1. tetragonal BaTiO3 in P4mm, Ir on Ba's site, with the pure elements as reservoirs: r²SCAN with HSE06 band edges (remark: the perfect host is probably unstable at 0 K; not checked against measurements) energy of defect formation with the Fermi level at the gap centre 8.10 eV, energetically most favorable charge state, Fermi level halfway between VBM and CBM 1 e
2. ordered Mg0.25Zn0.75Se in P-43m, cubic, beryllium-on-magnesium substitution (BeMg), atomically ordered alloy, each species in equilibrium with its pure elemental phase: DFT-HSE06 (remark: not checked against measurements) energy of defect formation with the Fermi level at the gap centre 1.00 eV, energetically most favorable charge state, Fermi level halfway between VBM and CBM 0.00 e, formation energy at the VBM for charge state 0 1.00 eV
3. monoclinic Ga2O3, silicon-on-oxygen substitution (SiO), 4i Wyckoff site, 3 Ga neighbours, mean distance 1.87 Å, chemical potentials set to the elemental phases: r²SCAN with HSE06 band edges (remark: a lower state may be missing; an unsure finite-size correction; not checked against measurements) energy of defect formation with the Fermi level at the gap centre 2.74 eV, energetically most favorable charge state, Fermi level halfway between VBM and CBM 4 e
4. ordered In0.25Al0.75P in P-43m, cubic, boron-on-aluminum substitution (BAl), atomically ordered alloy, each species in equilibrium with its pure elemental phase: r²SCAN with HSE06 band edges (remark: not checked against measurements) energy of defect formation with the Fermi level at the gap centre 2.17 eV, energetically most favorable charge state, Fermi level halfway between VBM and CBM 0.00 e
5. Ge4Se3S in P-1, I on S's site, an ordered alloy, with the pure elements as reservoirs: DFT-HSE06 (remark: not checked against measurements) energy of defect formation with the Fermi level at the gap centre 0.99 eV, energetically most favorable charge state, Fermi level halfway between VBM and CBM 1 e, formation energy at the VBM for charge state +1 0.25 eV
6. B4C in Cm, monoclinic, lithium interstitial defect (Li_{i}), Δμ_i = 0 for all elements, relative to the elemental phases: DFT-HSE06 (remark: a lower state may be missing; not checked against measurements) energy of defect formation with the Fermi level at the gap centre 0.76 eV, energetically most favorable charge state, Fermi level halfway between VBM and CBM 1 e, formation energy at the VBM for charge state +1 -1.15 eV
7. Ge4SeS3 in P-1, Te on Se's site, an ordered alloy, with the pure elements as reservoirs: DFT-HSE06 (remark: not checked against measurements) energy of defect formation with the Fermi level at the gap centre 0.62 eV, energetically most favorable charge state, Fermi level halfway between VBM and CBM 0.00 e, formation energy at the VBM for charge state 0 0.62 eV
8. 2H-MoSe2, gold interstitial defect (Au_{i}), Δμ_i = 0 for all elements, relative to the elemental phases: r²SCAN+rVV10 with HSE06 band edges (remark: a lower state may be missing; not checked against measurements) energy of defect formation with the Fermi level at the gap centre 2.56 eV, energetically most favorable charge state, Fermi level halfway between VBM and CBM 1 e